Simulation summary

AlGa2P3 (I-4m2) by G0W0 with the Wannier-Mott model (from r2SCAN) (remark: estimated for the indirect exciton, with the direct one at 2.72 eV, and with the binding by the Wannier-Mott model) => calculated E_g^opt (G0W0+BSE) 2.47 eV
Sn4RuMg (I4/mcm) by r²SCAN => theoretical density 7.68 g/cm³, decomposition energy (negative if stable) -18 meV/atom, atomisation energy per atom 3.68 eV per atom, DOS(E_F) 0.22 per eV per atom
BiSbPo (P3m1) by HSE06, intrinsic part, bands filled at 300 K => σ_SH (HSE06) 805 ħ/e S/cm, unconventional spin Hall conductivity (HSE06, spin polarisation along the spin flow) 51 ħ/e S/cm
USr3O6 (P21/c) by HSE => calculated band gap 4.1 eV
MoMgO4 (C2/m) by DD-r2SCANH with spin-orbit coupling => calculated band gap 8.2 eV
CuAg3Si2Te6 (P1) by r2SCAN+rVV10 => theoretical density 5.82 g/cm³, decomposition energy (negative if stable) 30 meV/atom
Mg2BN2Cl (R-3m), temperature: 300 by HSE => component of the lattice thermal conductivity tensor along c at room temperature (DFT-HSE06, BTE) 4.98 W/(m K)
CoRuP2 (Pmn21) by r2SCAN, with independent particles => optical constant k of the film at 193 nm 2.70, optical constant n of the film at a wavelength of 193 nm 2.32
Ag2Zr(10-12) (P6/mmm) by r²SCAN => surface energy 1.5 J/m2
AuKRbSb (Pmmn) by r2SCAN+rVV10 => shear modulus G 8 GPa, tensile modulus 22 GPa
Sc10TaNb9O40 (C2) by DD-RSH-CAM with spin-orbit coupling => calculated band gap 5.1 eV
HgCdSe2 (P-4m2), temperature: 300 by Boltzmann equation in r2SCAN+rVV10 => orientation-averaged phonon thermal conductivity at room temperature from r²SCAN Boltzmann transport calculations 0.68 W/(m K), 300 K lattice thermal conductivity (LTC) in the lowest-κ direction from r2SCAN Boltzmann transport calculations 0.53 W/(m K), κ_L,max/κ_L,min at room temperature (r2SCAN, BTE) 1.45, mean relative phonon linewidth at room temperature (dispersion-corrected r2SCAN) 6.7 %, relative coherence contribution to the lattice thermal conductivity at room temperature (BTE, r2SCAN) 12.51 %